compound	space group	system	theory	E_f [eV]
ScHf5N4	C2/m	neutral N vacancy, N-rich	r2SCAN meta-GGA	4.20
triclinic Y3CuO6 (yttrium copper oxide)	P-1	neutral oxygen vacancy, under oxygen-rich conditions	r2SCAN meta-GGA	2.19
Ba4AcAsS4	I4/m	neutral S vacancy, S-rich	r2SCAN+rVV10	4.92
Ba2ZnSe3	Pnma	neutral Zn vacancy, Zn-rich	r2SCAN+rVV10	3.07
monoclinic Zr4As2O13	C2	neutral oxygen vacancy, under oxygen-rich conditions	r2SCAN meta-GGA	1.82
monoclinic Sr7MgBi4I4 (strontium magnesium bismuth iodide)	Pc	neutral iodine vacancy, under iodine-rich conditions	r2SCAN+rVV10	3.78
Cu3Pa7O19	P63/m	neutral O vacancy, O-rich	r2SCAN meta-GGA	4.93
MoAlB MAB phase	Cmcm	neutral Al vacancy, Al-rich	r2SCAN meta-GGA	1.28
tetragonal NaSr14B5N15	P4/m	neutral nitrogen vacancy, under nitrogen-rich conditions	r2SCAN meta-GGA	0.36
scheelite zirconium germanate	-	neutral germanium vacancy, under germanium-rich conditions	r2SCAN meta-GGA	9.99
orthorhombic NiPd2AlSi2 (nickel palladium aluminum silicide)	Pnma	neutral nickel vacancy, under nickel-rich conditions	r2SCAN meta-GGA	2.10
orthorhombic Nb2BN	Cmcm	neutral nitrogen vacancy, under nitrogen-rich conditions	r2SCAN meta-GGA	2.82